Task: estimate the LDA result for monoclinic Co$_3$NiSe$_4$S$_4$ (space group C2/m, no. 12) (remark: doubtful: it includes the strain energy of another functional's geometry).
Answer: mixing energy relative to Co$_3$NiSe$_8$ and Co$_3$NiS$_8$ in the C2/m structure -0.382 meV atom⁻¹

Q: What does vdW-DF3-opt1 give for Ge substituting for Si in Hf5Si3 (space group P63/mcm) (1 in 18)?
A: The average DOS within approximately ±0.4 eV of the Fermi level is 0.496 states/eV per atom.

Q: What does LDA give for the (110) facet of tetragonal In$_2$GeSTe$_2$ (space group I4mm, no. 107) (5.9 Å thick) (remark: doubtful: it includes the strain energy of another functional's geometry)?
A: The E$_{surf}$ is 0.29 J m-2.

Task: estimate the r²SCAN result for neutral antisite Bi on the Sc sublattice (site 3 of 3) in orthorhombic Sc$_4$BiSe$_3$ (space group Pmmm, no. 47) (32-atom supercell, elemental reference states).
Answer: energy of formation 4.35 eV

Task: estimate the r²SCAN result for the (101) facet of tetragonal Sc$_3$Ir$_2$Zn (space group P4/mmm, no. 123) (6.1 Å thick).
Answer: E$_{surf}$ 2.06 J m-2

Q: What does r²SCAN give for the (110) facet of tetragonal Hf$_3$Ru$_2$Ir (space group P4/mmm, no. 123) (9.2 Å thick)?
A: The E$_{surf}$ is 2.08 J m-2.

Q: What does HSE06 give for neutral antisite Sb on the Zr sublattice (11-fold site) in trigonal Zr$_6$SiSb$_2$ (space group P31m, no. 157) (27-atom supercell, elemental reference states) (remark: doubtful: it includes the strain energy of another functional's geometry)?
A: The energy of formation is 1.97 eV.

Q: What does MS-PBEl give for PtPdV6Si4 (space group Pm)?
A: The average DOS within approximately ±0.4 eV of the Fermi level is 0.657 states/eV per atom.